At the r²SCAN on HSE06 geometries level, the B-Ti pair (B_Mg–Ti_Mg) in rock-salt magnesia (charge 0, spin 3/2, about C1 symmetry, nucleus: O with 1 B at 1.54 Å and 5 Mg at 2.08 to 2.37 Å, 3.49 Å from the atom with the most spin) (remark: a state with opposed spins is lower; the ground state is unsure) shows a C_Q(¹⁷O) of -4.25 MHz and a local spin population from Voronoi analysis of 0.044 electrons. According to r²SCAN on HSE06 geometries, Co at the Hf position (Co_Hf) in ordered Hf0.5Zr0.5O2 (space group Pc, monoclinic) (polar orthorhombic phase, Hf and Zr in alternate (001) planes, charge 0, spin 5/2, about C1 symmetry, nucleus: O with 1 Co at 2.05 Å, 2 Zr at 2.13 to 2.25 Å and 1 Hf at 2.26 Å, 2.05 Å from the atom with the most spin) (remark: a lower, rearranged state exists) has a C_Q(¹⁷O) of -2.22 MHz and a local spin population from Voronoi analysis of 0.169 electrons. According to r²SCAN on HSE06 geometries, Ni on Ti's site in rutile TiO2 (space group P42/mnm) (charge +2, spin 1, about Cs symmetry, nucleus: O with 3 Ti at 1.93 to 2.04 Å, 2.75 Å from the atom with the most spin) (remark: a lower, rearranged state exists; the ground state is unsure) has a C_Q(¹⁷O) of -1.49 MHz and a local spin population from Voronoi analysis of 0.059 electrons. At the r²SCAN on HSE06 geometries level, the N-Ta pair (N_O–Ta_Hf) in hafnium dioxide (space group Pca2_1, orthorhombic) (charge +1, spin 1/2, on the O site with 3 Hf at a mean 2.10 Å, about C1 symmetry, nucleus: O with 3 Hf at 2.03 to 2.16 Å, 2.68 Å from the atom with the most spin) (remark: the electron may be partly the host's own) shows a C_Q(¹⁷O) of 1.75 MHz and a local spin population from Voronoi analysis of 0.041 electrons. At the r²SCAN on HSE06 geometries level, the F-F pair (F_O–F_O) in α-aluminium oxide (space group R-3c, rhombohedral) (charge +1, spin 1/2, about C2 symmetry, nucleus: O with 4 Al at 1.86 to 2.03 Å, 1.86 Å from the atom with the most spin, mean of 2 alike) (remark: this charge is never the stable one) shows a C_Q(¹⁷O) of 2.62 MHz and a local spin population from Voronoi analysis of 0.036 electrons. At the HSE06 level, Ti on Zr's site next to interstitial O in monoclinic ZrO2 (space group P21/c) (charge +1, spin 1/2, about C1 symmetry, nucleus: O with 1 O at 1.35 Å and 3 Zr at 2.20 to 2.78 Å, part of the defect and with the most spin) (remark: the sign means little, as η is near 1) shows a C_Q(¹⁷O) of 14.3 MHz and an electric field gradient asymmetry parameter of 0.90. At the r²SCAN on HSE06 geometries level, Pd on Zn's site in wurtzite ZnO (space group P63mc) (charge -1, spin 1/2, about Cs symmetry, nucleus: O with 3 Zn at 1.93 Å and 1 Pd at 2.31 Å, 2.31 Å from the atom with the most spin) shows a C_Q(¹⁷O) of 1.27 MHz and a local spin population from Voronoi analysis of 0.085 electrons. At the r²SCAN on HSE06 geometries level, Mn at the Ge position (Mn_Ge) in argutite (germanium oxide) (charge 0, spin 3/2, about D2h symmetry, nucleus: O with 3 Ge at 1.88 to 1.92 Å, 4.32 Å from the atom with the most spin, mean of 2 alike) shows a C_Q(¹⁷O) of 7.92 MHz and a local spin population from Voronoi analysis of -0.004 electrons. According to PBEsol on HSE06 geometries, Ca on Ga's site next to Fe on Ga's site in β-Ga2O3 (space group C2/m) (charge -1, spin 5/2, on the Ga site with 6 O at a mean 2.00 Å and the Ga site with 6 O at a mean 2.00 Å, about C1 symmetry, nucleus: O with 2 Ga at 1.82 to 1.92 Å and 1 Fe at 1.98 Å, 1.98 Å from the atom with the most spin) (remark: the sign means little, as η is near 1) has a C_Q(¹⁷O) of 3.82 MHz. At the r²SCAN on HSE06 geometries level, Ir on Si's site in α-quartz SiO2 (space group P3221) (charge -2, spin 1/2, about C1 symmetry, nucleus: O with 2 Si at 1.59 to 1.64 Å, 4.35 Å from the atom with the most spin) shows a C_Q(¹⁷O) of -4.85 MHz and a local spin population from Voronoi analysis of 0.003 electrons. According to HSE06, the F-F pair (F_O–F_O) in hafnon (hafnium orthosilicate) (charge +1, spin 1/2, about C2 symmetry, nucleus: O with 1 Si at 1.63 Å and 2 Hf at 2.13 to 2.31 Å, 3.22 Å from the atom with the most spin, mean of 2 alike) (remark: this charge is never the stable one; the sign means little, as η is near 1) has a C_Q(¹⁷O) of -3.04 MHz and an electric field gradient asymmetry parameter of 0.90. At the r²SCAN on HSE06 geometries level, the F-P pair (F_O–P_Si) in sinoite (disilicon dinitride oxide) (charge -1, spin 1/2, about C1 symmetry, nucleus: O with 2 Si at 1.59 to 1.62 Å, 2.84 Å from the atom with the most spin) (remark: this charge is never the stable one) shows a C_Q(¹⁷O) of -5.16 MHz and a local spin population from Voronoi analysis of 0.049 electrons. According to HSE06, the La-H pair (La_Zr–H_i) in zircon (ZrSiO4) (charge -1, spin 1/2, about C1 symmetry, nucleus: O with 1 H at 0.99 Å, 1 Si at 1.68 Å, 1 Zr at 2.36 Å and 1 La at 2.57 Å, 2.36 Å from the atom with the most spin) (remark: this charge is never the stable one; the sign means little, as η is near 1) has a C_Q(¹⁷O) of -6.28 MHz and an electric field gradient asymmetry parameter of 0.93. At the r²SCAN on HSE06 geometries level, the Ge-Zr pair (Ge_Y–Zr_Y) in cubic yttrium(III) oxide (space group Ia-3, cubic) (charge +1, spin 1/2, on the Y site with 6 O at a mean 2.28 Å and the Y site with 6 O at a mean 2.28 Å, about C1 symmetry, nucleus: O with 1 Ge at 1.90 Å and 3 Y at 2.37 to 2.52 Å, 1.9 Å from the atom with the most spin) (remark: this charge is never the stable one) shows a C_Q(¹⁷O) of -4.59 MHz and a local spin population from Voronoi analysis of 0.123 electrons. According to r²SCAN on HSE06 geometries, the C-O pair (C_N–O_N) in c-boron nitride (charge +1, spin 1/2, about C1 symmetry, nucleus: O with 4 B at 1.61 to 1.67 Å, part of the defect, 2.58 Å from the atom with the most spin) has a C_Q(¹⁷O) of 0.94 MHz and a local spin population from Voronoi analysis of 0.001 electrons.